DFT results

According to LAK, LaLuTaNbO8 in P2 (+2% biaxial strain in the (010) plane) has a CBM effective mass of 2.89 mₑ.